Simulation summary

Ta4F20 in solid form, molecular crystal, sp. gr. C2/m, Z(primitive) = 1
functional: rev-vdW-DF2
average Ta–F bond length: 1.942 angstrom
min. intermol. F-F dist.: 2.67 angstrom
shortest non-bonded Ta...F distance between molecules: 3.42 angstrom

solid Ta(tBu-amd)2(NtBu)F, P21/c molecular crystal, primitive cell of 4 formula units, disorder represented by an ordered model
functional: rev-vdW-DF2
average Ta–F bond length: 1.949 angstrom
average Ta–N bond length: 2.145 angstrom
shortest non-bonded F...H distance between molecules: 2.23 angstrom
min. intermol. H-H dist.: 2.02 angstrom
shortest non-bonded C...H distance between molecules: 2.78 angstrom